| formula | case | theory | remark | result |
|---|---|---|---|---|
| Sb cluster with 4 atoms on θ-TaN(0001), the next N sites being fully occupied by NH | lowest flat-lying form | GGA-PBEsol | an idealized termination | shortest Sb-Sb distance in the cluster 2.76 Å; shortest distance to a surface H atom 2.61 Å; net Bader charge of the cluster -0.35 e; cluster-projected net spin moment, Hirshfeld scheme 0.0 Bohr magnetons; energy to detach the cluster from the support with its shape held frozen (positive if bound) 0.82 eV |
| Mg-doped AlP (F-43m, 3.8×10²⁰ cm⁻³, 1.56% of Al sites substituted) | periodic array of neutral dopants, at the undoped r2SCAN lattice, no spin-orbit coupling | TASK on r2SCAN geometries | not checked against measurements | Fermi energy below the valence band edge for jellium doping of the pure host to the same hole density 0.082 eV |